Calculated properties

α-quartz germanium oxide, P interstitial migration, 5+ charge state; HSE06; [0 0 1] migration barrier 2.34 eV
TiPd3Al (010) [Cmcm], 2 Pd termination above TiAl; r²SCAN; outward shift δz of outer Pd atoms with respect to mid-slab 0.05 Å
SiC (silicon carbide) [P3m1], C vacancy (V(C)), crystallographic site 1c: x/a = 2/3, y/b = 1/3, z/c = 0.95; DD-RSH-CAM; (+2/+1) level relative to the valence band maximum 1.76 eV; (+2/+1) level's depth below the conduction band minimum 1.10 eV; (+1/0) level relative to the valence band maximum 1.90 eV; donor ionization energy (+1/0) 0.96 eV
BaAg2MgV2O8 [P-3], F replacing O (F(O)), 2d position (1/3, 2/3, 0.98), host decomposition products as chemical reservoirs; r2SCAN with HSE06 band edges (remark: further charges may be stable); formation energy (EF = Eg/2) 1.39 eV
TbPO4 [I41/amd], C on O's site; r2SCAN with HSE06 band edges (remark: further charges may be stable); ZPL (h⁺ capture at q = -1) 4.18 eV; lattice reorganization energy λ (h⁺ capture, initial q = -1) 1.07 eV; ⟨ħω⟩ (h⁺ capture, initial q = -1) 82 meV; lower bound to the Huang-Rhys S factor for hole capture at a centre in charge state -1 13.0; classical barrier for nonradiative hole capture in charge state -1 2.28 eV; emission maximum assuming radiative hole capture by a center of charge -1 3.12 eV
Zr2Cr3Mn (001) [C2/m], Zr termination above Mn; r²SCAN; workfunction 3.80 eV
Pb4O(BO3)(PO4) [P21/c], B vacancy; r2SCAN with HSE06 band edges; number of unpaired electrons per defect of charge +2 1; number of unpaired electrons per defect of charge +1 0.00; number of unpaired electrons per defect of charge -1 0.00; number of unpaired electrons per defect of charge -3 0.00
Rh0.75Sb1.25Se3 [P1], random solid solution; r2SCAN+rVV10 (remark: The cell didn't keep the structure that is given, since its atoms moved up to 1.3 Å from their sites, so its values are those of a distorted form); volume per atom 24.2 Å³ per atom